At the r2SCAN+rVV10 level, Ag₃Te₂Cl (space group P1̄) shows an electrons per atom (filled shells, Cl 3p) of 5.6 and a band centre from the valence band top (filled shells, Cl 3p) of -4.19 eV.

At the r2SCAN level, Pd₁₂ZrLa₃ (space group P4/mmm) shows an electrons per atom (filled shells, La 5d) of 2.2, a band centre from the Fermi level (filled shells, La 5d) of -3.04 eV, an electrons per atom (filled shells, La 4f) of 0.3, a band centre from the Fermi level (filled shells, La 4f) of -2.57 eV, an electrons per atom (filled shells, Zr 4d) of 2.7 and a band centre from the Fermi level (filled shells, Zr 4d) of -3.25 eV.

At the r2SCAN+U level, NpAcO₄ (space group C2/c) shows an electrons per atom (filled shells, Np 5f) of 3.6, a band centre from the valence band top (filled shells, Np 5f) of -1.81 eV, an electrons per atom (filled shells, O 2p) of 4.6 and a band centre from the valence band top (filled shells, O 2p) of -2.95 eV.

According to r2SCAN, Nb3Au2 (space group I4/mmm) has an electrons per atom (filled shells, Nb 4d) of 4.3, a band centre from the Fermi level (filled shells, Nb 4d) of -2.04 eV, an electrons per atom (filled shells, Au 5d) of 9.5 and a band centre from the Fermi level (filled shells, Au 5d) of -5.36 eV.

At the r2SCAN+U level, NiTi2O5 (space group Cmcm) shows an electrons per atom (filled shells, Ni 3d) of 8.2, a band centre from the valence band top (filled shells, Ni 3d) of -2.72 eV, an electrons per atom (filled shells, Ti 3d) of 1.9, a band centre from the valence band top (filled shells, Ti 3d) of -3.84 eV, an electrons per atom (filled shells, O 2p) of 5.0 and a band centre from the valence band top (filled shells, O 2p) of -3.16 eV.

According to r2SCAN, Ca2AcSbO6 (space group Pc) has an electrons per atom (filled shells, Sb 5p) of 1.0, a band centre from the valence band top (filled shells, Sb 5p) of -3.79 eV, an electrons per atom (filled shells, O 2p) of 5.1 and a band centre from the valence band top (filled shells, O 2p) of -1.52 eV.

At the r2SCAN level, Rh₃Y₃Si₂ (space group Pnma) shows an electrons per atom (filled shells, Y 4d) of 2.0, a band centre from the Fermi level (filled shells, Y 4d) of -2.35 eV, an electrons per atom (filled shells, Rh 4d) of 8.4, a band centre from the Fermi level (filled shells, Rh 4d) of -2.71 eV, an electrons per atom (filled shells, Si 3p) of 2.9 and a band centre from the Fermi level (filled shells, Si 3p) of -3.37 eV.

At the r2SCAN+rVV10 level, C₁₁H₁₆O₂ (space group P2₁) shows an electrons per atom (filled shells, C 2p) of 2.9, a band centre from the valence band top (filled shells, C 2p) of -4.61 eV, an electrons per atom (filled shells, H 1s) of 0.7, a band centre from the valence band top (filled shells, H 1s) of -4.90 eV, an electrons per atom (filled shells, O 2p) of 4.6 and a band centre from the valence band top (filled shells, O 2p) of -3.21 eV.

According to r2SCAN+rVV10, SCl₂ (space group P2₁2₁2₁) has an electrons per atom (filled shells, S 3p) of 3.7, a band centre from the valence band top (filled shells, S 3p) of -3.62 eV, an electrons per atom (filled shells, Cl 3p) of 5.1 and a band centre from the valence band top (filled shells, Cl 3p) of -3.46 eV.

According to r2SCAN, In₃Mg₃Y₂ (space group Pmmm) has an electrons per atom (filled shells, Y 4d) of 2.6, a band centre from the Fermi level (filled shells, Y 4d) of -1.47 eV, an electrons per atom (filled shells, In 5s) of 1.3, a band centre from the Fermi level (filled shells, In 5s) of -5.46 eV, an electrons per atom (filled shells, In 5p) of 2.6 and a band centre from the Fermi level (filled shells, In 5p) of -2.12 eV.

According to r2SCAN, TiP-type ZrAs (space group P6₃/mmc) has an electrons per atom (filled shells, Zr 4d) of 3.1, a band centre from the Fermi level (filled shells, Zr 4d) of -3.06 eV, an electrons per atom (filled shells, As 4s) of 1.5, a band centre from the Fermi level (filled shells, As 4s) of -11.73 eV, an electrons per atom (filled shells, As 4p) of 3.8 and a band centre from the Fermi level (filled shells, As 4p) of -3.80 eV.

At the r2SCAN level, BaScGa (space group P4/nmm) shows an electrons per atom (filled shells, Ga 4p) of 3.4 and a band centre from the Fermi level (filled shells, Ga 4p) of -0.98 eV.

At the r2SCAN level, NbAgSe₂ (space group P6₃/mmc) shows an electrons per atom (filled shells, Ag 4d) of 9.8, a band centre from the Fermi level (filled shells, Ag 4d) of -4.80 eV, an electrons per atom (filled shells, Nb 4d) of 4.3, a band centre from the Fermi level (filled shells, Nb 4d) of -2.82 eV, an electrons per atom (filled shells, Se 4p) of 4.4 and a band centre from the Fermi level (filled shells, Se 4p) of -3.95 eV.

According to r2SCAN, Y2Ir3Zn (space group R-3m) has an electrons per atom (filled shells, Y 4d) of 2.2, a band centre from the Fermi level (filled shells, Y 4d) of -2.80 eV, an electrons per atom (filled shells, Ir 5d) of 8.1, a band centre from the Fermi level (filled shells, Ir 5d) of -2.69 eV, an electrons per atom (filled shells, Zn 3d) of 9.9 and a band centre from the Fermi level (filled shells, Zn 3d) of -7.32 eV.

At the r2SCAN+rVV10 level, BaCuTaSe4 (space group P21/m) shows an electrons per atom (filled shells, Ba 5p) of 6.0, a band centre from the valence band top (filled shells, Ba 5p) of -14.05 eV, an electrons per atom (filled shells, Cu 3d) of 9.7, a band centre from the valence band top (filled shells, Cu 3d) of -2.58 eV, an electrons per atom (filled shells, Ta 5d) of 3.9 and an electrons per atom (filled shells, Se 4p) of 4.7.

According to r2SCAN, Ru₂Ag₂O₇ (space group Fd3̄m) has an electrons per atom (filled shells, Ag 4d) of 9.5, a band centre from the Fermi level (filled shells, Ag 4d) of -2.69 eV, an electrons per atom (filled shells, Ru 4d) of 5.6, a band centre from the Fermi level (filled shells, Ru 4d) of -4.45 eV, an electrons per atom (filled shells, O 2p) of 4.8 and a band centre from the Fermi level (filled shells, O 2p) of -3.72 eV.